DFT results

When BaPbTi2O6 (Pmm2) (+3% biaxial strain in the (100) plane, other dimensions held) is calculated with GGA-PBE, the ΔE vs. the undeformed cell is 11.26 meV atom⁻¹ and the average in-plane stress (σxx + σyy)/2 (tensile > 0) is 3.868 GPa.

When trigonal BeZn₃Te₄ (No. 156) (under +3.6% shear between [11̄00] and [0001]) is calculated with PET-OMat-S (machine-learned potential), the ΔE vs. the undeformed cell is 2.270 meV atom⁻¹ and the shearing stress is 0.732 GPa.

We ran WC on orthorhombic Zn₅S₃SeTe (No. 44) (ε_biax = -0.5% in the (001) plane) and found that its ΔE vs. the undeformed cell is 0.253 meV atom⁻¹ and its average in-plane stress (σxx + σyy)/2 (tensile > 0) is -0.384 GPa.

When 4H-zinc monoselenide (ε_biax = +3.6% in the (0001) plane, all other strains zero) is calculated with Stillinger-Weber (force field), the ΔE vs. the undeformed cell is 28.36 meV atom⁻¹ and the average in-plane stress (σxx + σyy)/2 (tensile > 0) is 5.423 GPa.